Measurements on Mg0.5Zn0.5O (alloy) find a band gap of 4.5 eV (film, metastable solid solution).
Q: What does HSE06@PBE give for ordered Mg₀.₅Zn₀.₅O [Cmmm]?
A: The computed widest gap near the Fermi level is 3.678 eV and the computed gap between filled and empty levels is 3.678 eV.

Task: estimate the DFT-r2SCAN result for a nitrogen-on-oxygen substitution (N_O) (6-fold site) in BaCuO₂ [Cmcm] (12.5% N-doped).
Answer: lattice constant a 4.002 Å, lattice constant b 16.55 Å, lattice constant c 4.017 Å, mean distance from the doped site to its nearest neighbour 1.842 Å and change in volume per atom 0.900 %

Task: estimate the PBE+D3(BJ) result for GaAl4P5 [Imm2].
Answer: hole mass (harmonic mean over directions) 0.321 m_e

Q: What does DFT (LDA) give for CaClF [P4/nmm] (biaxially strained by +0.75% in the (001) plane)?
A: The computed widest gap near the Fermi level is 5.343 eV and the computed gap between filled and empty levels is 5.343 eV.

Task: estimate the DFT-r2SCAN result for a copper-on-nickel substitution (Cu_Ni) (next to 4 Co, 4 Mn and 4 Ni) in Co₃Mn₂Ni₃ [P4̄m2] (16.7% Cu-doped).
Answer: density of states within about 0.4 eV of the Fermi level 0.721 states/eV per atom, spin polarisation near the Fermi level -51.28 %, net spin moment of the cell 28.2 μB and largest spin moment on one atom 3.620 μB

Task: estimate the DFT-PBE result for a neutral native germanium interstitial (Geᵢ) in simple cubic Ge (32 atoms per supercell).
Answer: density of states within about 0.4 eV of the Fermi level 0.444 states/eV per atom

Q: What does DFT-PBEsol give for a sheet of In5GaSe6?
A: The computed widest gap near the Fermi level is 1.590 eV and the computed gap between filled and empty levels is 1.590 eV.

Q: What does DFT-PBEsol give for Cd substituting for Cu (site 1 of 3) in AgCu8N3 [Cmmm] (1 in 16)?
A: The lattice constant a is 5.326 Å, the lattice constant b is 15.99 Å, the lattice constant c is 3.990 Å, the mean distance from the doped site to its 2 nearest neighbours is 2.666 Å and the change in volume per atom is 1.090 %.

Q: What does DFT-r2SCAN give for CaZrS3 [R32] (remark: doubtful: it includes the strain energy of another functional's geometry)?
A: The formation energy is -2.01 eV per atom.

Q: What does DFT (LDA) give for HfGa2-type Al₂Ti (001) (film 17.9 angstroms in thickness)?
A: The surface energy is 1.84 J/m².

Task: estimate the DFT-r2SCAN result for a lutetium-on-strontium substitution (Lu_Sr) in As₂Cu₄Sr [R3̄m] (substituted fraction x = 1/4).
Answer: density of states within about 0.4 eV of the Fermi level 0.197 states/eV per atom

Q: What does SevenNet-0 (machine-learned potential) give for GaLiS₂ [I4̄2d]?
A: The shear modulus (Hill average) is 20.16 GPa, the Young's modulus (Hill average) is 51.53 GPa, the elastic constant C11 is 54.04 GPa, the elastic constant C12 is 24.87 GPa, the elastic constant C13 is 33.27 GPa and the elastic constant C33 is 60.42 GPa.